HfZrO4 (Pc), Al on Hf's site, polar orthorhombic phase, Hf and Zr in alternate (001) planes, charge +1, spin 1, about C1 symmetry, nucleus: Zr with 7 O at 2.04 to 2.29 Å, 3.8 Å from the atom with the most spin / r²SCAN on HSE06 geometries (remark: a lower, rearranged state exists; the isotropic part lacks core polarization; in a test radical the isotropic part was over 25% off the all-electron value) / Zr-91 spin-dipolar hyperfine constant A_dip (A∥ = A_iso + 2A_dip): -0.21 MHz